Calculated properties

When the Cd/BAs(001) interface is calculated with DFT-r2SCAN, the interfacial energy is 0.24 J/m2.